CsCl-type LaZn (No. 221); GGA-PBE; density of states within about 0.2 eV of the Fermi energy: 1.069 states/eV per atom; average band velocity magnitude at EF: 4.009 10⁵ m/s
LiAu (No. 221), lattice parameters set to LiHg values; PBE+D3(BJ); density of states within about 0.2 eV of the Fermi energy: 0.229 states/eV per atom; average band velocity magnitude at EF: 11.11 10⁵ m/s; elastic tensor component C11: 20.85 GPa; elastic tensor component C12: 26.08 GPa; elastic tensor component C44: 27.17 GPa
NbWSe4, sheet; GGA-PBEsol; density of states within about 0.2 eV of the Fermi energy: 0.588 states/eV per atom
Ti3InO6 (No. 146); GGA-PBEsol; density of states within about 0.2 eV of the Fermi energy: 0.548 states/eV per atom; spin polarization around the Fermi energy: 42.58 %; maximum local spin moment: 0.802 Bohr magnetons
W2MoSi6 (No. 12), +1% equibiaxial strain in (010); GGA-PBEsol; density of states within about 0.2 eV of the Fermi energy: 0.095 states/eV per atom; E_strain: 4.292 meV per atom; average in-plane stress (tensile positive): 5.131 GPa
CuIn2SnO6 (P-6m2); r2SCAN meta-GGA; density of states within about 0.2 eV of the Fermi energy: 0.090 states/eV per atom; spin polarization around the Fermi energy: -53.65 %; maximum local spin moment: 0.718 Bohr magnetons
SrGeS3 (R32); GGA-PBE (remark: doubtful); density of states within about 0.2 eV of the Fermi energy: 0.063 states/eV per atom
AuInSeTe (No. 160), under uniaxial strain of +0.8% in the [0001] direction; GGA-PBE; density of states within about 0.2 eV of the Fermi energy: 0.232 states/eV per atom; average band velocity magnitude at EF: 4.256 10⁵ m/s
SrCdO2 (No. 123), lattice parameters set to SrFeO2 values; DFT-LDA; density of states within about 0.2 eV of the Fermi energy: 0.162 states/eV per atom; average band velocity magnitude at EF: 7.433 10⁵ m/s
IrPtGeSi (No. 6), +3% equibiaxial strain in (001); LAK; density of states within about 0.2 eV of the Fermi energy: 0.163 states/eV per atom
BC8 Sn; GGA-PBEsol; density of states within about 0.2 eV of the Fermi energy: 0.267 states/eV per atom; total energy with respect to the P63/mmc structure: 43.63 meV per atom
CuWO3 (No. 221); GGA-PBEsol; density of states within about 0.2 eV of the Fermi energy: 0.230 states/eV per atom
HfTa2C3 (P-3m1), -1.5% uniaxial strain along [1-100]; DFT-LDA; density of states within about 0.2 eV of the Fermi energy: 0.279 states/eV per atom
L12 Ni3Pt (No. 221); DFT-LDA; density of states within about 0.2 eV of the Fermi energy: 1.748 states/eV per atom; average band velocity magnitude at EF: 2.438 10⁵ m/s; spin polarization around the Fermi energy: -46.83 %; maximum local spin moment: 0.535 Bohr magnetons
MoAg (No. 65), uniaxial ε_[100] = +2.4%, ε⊥ = 0; r2SCAN meta-GGA; density of states within about 0.2 eV of the Fermi energy: 0.670 states/eV per atom; average band velocity magnitude at EF: 5.947 10⁵ m/s
hexagonal Ni2Si; GGA-PBE; density of states within about 0.2 eV of the Fermi energy: 0.561 states/eV per atom